orthorhombic V-Ni compound V5Ni [Cmmm, orthorhombic] by HSE (remark: without LO-TO splitting) -> highest zone-center phonon 311 cm-1
In2CuAg [Pm] by HSE (remark: without LO-TO splitting) -> highest zone-center phonon 153 cm-1